Calculated properties

grain boundary diffusion of Si along the Σ5 (210)[001] symmetric tilt grain boundary in fcc Cu by DFT-PBEsol (remark: the same calculation in r2SCAN missed its lab check) -> energy of Si in the substitutional position above its ground-state configuration there 0.00 eV, ΔE(Si_Cu–V_Cu) vs. the lowest-energy Si configuration there 0.39 eV, energy difference between the Si interstitial or interstitialcy and the most stable state of Si there 0.21 eV
Si diffusion in the fcc Al matrix, away from grain boundaries by DFT-PBEsol (remark: the same calculation in r2SCAN missed its lab check) -> energy of Si in the substitutional position above its ground-state configuration there 0.00 eV, ΔE(Si_Al–V_Al) vs. the lowest-energy Si configuration there 0.71 eV